{"compound": "bare TiN(100) versus methylated amorphous SiO2 (a model of SiOCH), with 2.8 Si-CH3 and 1.4 OH per nm²", "system": "initial uptake of TiCl4 with no inhibitor, precursor pressure at the surface 10 Pa", "method": "transition-state theory on r²SCAN+rVV10 (no better than guessing on published processes)", "remark": "this method missed its lab check on sticking probabilities; first steps on ideal surfaces, not a film's selectivity; one patch of a glass that a learned potential made; the slab may have a lower form; this approach missed its lab check on selectivity; uptake on TiN(100) may be too high", "decimal log of the ratio of uptake rates on TiN(100) and on SiOCH at 150 °C": 3.8, "decimal log of the ratio of uptake rates on TiN(100) and on SiOCH at 250 °C": 3.9, "decimal log of the ratio of uptake rates on TiN(100) and on SiOCH at 350 °C": 3.9}